DFT results

Q: What does rVV10 give for monoclinic Hf1 Pt3 Se8 (C2/m)?
A: The average DOS within approximately ±0.4 eV of the Fermi level is 0.205 states/eV per atom.

Task: estimate the mBEEF result for hexagonal ordered Hf0.5Zr0.5N (P-6m2).
Answer: average DOS within approximately ±0.4 eV of the Fermi level 0.248 states/eV per atom

Q: What does GGA-PBEsol give for rhombohedral Sb (R-3m) (remark: doubtful: the k-mesh, or the interpolation on it, may be too coarse)?
A: The average DOS within approximately ±0.4 eV of the Fermi level is 0.227 states/eV per atom.

Q: What does SCAN give for tetragonal Ag1 Al5 Ga1 (P4/mmm)?
A: The average DOS within approximately ±0.4 eV of the Fermi level is 0.368 states/eV per atom.

Q: What does TASK give for a neutral nitrogen self-interstitial (N(i)) in monoclinic Al2 In6 N5 P3 (Cm) (32-atom cell)?
A: The average DOS within approximately ±0.4 eV of the Fermi level is 0.097 states/eV per atom.

Q: What does HSE give for titanium-site niobium (Nb(Ti)) in trigonal Co2 Ni1 Si5 Ti1 (P3m1) (1 in 4)?
A: The average DOS within approximately ±0.4 eV of the Fermi level is 0.276 states/eV per atom.

Q: What does GGA-PBEsol give for monoclinic Sb1 Te5 (P2/m)?
A: The average DOS within approximately ±0.4 eV of the Fermi level is 0.475 states/eV per atom.

Task: estimate the r²SCAN result for a neutral copper-on-yttrium antisite (Cu(Y)) in hexagonal Cu1 Si1 Y1 (P-6m2) (36-atom cell).
Answer: average DOS within approximately ±0.4 eV of the Fermi level 0.520 states/eV per atom